Simulation summary

Formula & Space group & System & Functional & Remark & Result \\
\hline
ordered Ge$_{0.375}$Si$_{0.625}$ & Pmm2 & Sb dopant on a Ge site (Sb$_\text{Ge}$) (site 2 of 2), +1.5% biaxial strain in the (001) plane, 1/12 doping & DFT (PBEsol) & - & computed widest gap in the density of states around E$_{F}$ 0.246 eV; computed energy separation between the highest filled and lowest empty states 0.000 eV \\
GaAlP2 & R3m & neutral P-on-Al antisite, 28-atom cell, from the pure elements & DFT (PBE) & - & defect formation energy 3.10 eV \\
Tl$_{2}$WCl$_{6}$ (110) surface & Fm$\bar{3}$m & thickness t = 14.2 Å & PET-OMat-S (machine-learned potential) & - & surface formation energy 0.05 J/m2 \\
HfSnS4 & I41/a & (110) surface, 6.6 Å film & WC & - & ionisation energy 5.38 eV \\
InGa3As2Sb2 & R3m & - & DFT (PBE) & - & E$_{form}$ -0.21 eV/atom \\
Hf$_{2}$TiC$_{3}$ & P$\bar{3}$m1 & - & PET-MAD-S 1.6 (machine-learned potential) & - & frequency of the lowest Γ-point optical mode (negative values denote imaginary frequencies) 108.1 cm⁻¹ \\
spinel zinc iron oxide & Fd$\bar{3}$m & - & PW91 & not the ground state & magnetic moment 1.34 Bohr magnetons per atom \\
AuSn$_{2}$Sb$_{2}$ & Aea2 & - & r2SCAN meta-GGA & doubtful: it includes the strain energy of another functional's geometry & E$_{form}$ 0.11 eV/atom \\
ordered Ta$_{0.25}$Nb$_{0.75}$N & C2 & - & LDA (VWN) & doubtful: it includes the strain energy of another functional's geometry & E$_{mix}$ (ref. NbN and TaN, both I41md) -2.365 meV per atom \\
ordered InSb$_{0.5}$As$_{0.5}$ & I$\bar{4}$2d & - & r2SCAN+SOC & - & density of states N(E) averaged over approximately E$_{F}$ ± 0.4 eV 0.411 states/eV per atom \\
ordered Na$_{0.5}$Li$_{0.5}$Cl & P4/mmm & - & DFT (PBEsol) & - & shear modulus (VRH average) 18.20 GPa; VRH-averaged elastic modulus E 45.33 GPa; highest zone-center phonon frequency of the computed cell 245.8 cm⁻¹; E$_{mix}$ (ref. LiCl and NaCl, both Fm$\bar{3}$m) 39.99 meV per atom; polycrystalline Poisson's ratio ν (Hill average) 0.245; v$_{L}$ (polycrystal) 5.007 km s⁻¹ \\
W3MoS5Se3 & Pm & neutral S-on-Se antisite (next to 3 W), 24-atom cell & rev-vdW-DF2 & - & average nearest-neighbor outward relaxation at the defect site -0.024 Å; largest atomic shift in the host crystal 0.035 Å \\
SnGeSb$_{2}$Te$_{5}$ & Cm & - & DFT (PBEsol) & - & shortest interatomic distance 2.790 Å \\
InGaScAlO$_{6}$ & Cm & - & DFT (PBE) & - & orientationally averaged effective hole mass (harmonic average) 1.915 m_e \\
AlB2P3 & P3m1 & (11-20) surface, 5.1 Å film & DFT (PBE) & - & work function φ 5.34 eV \\
platinum disulphide & P$\bar{3}$m1 & nanosheet, 2 ML & DFT-LDA & - & computed minimum vertical band gap 1.138 eV \\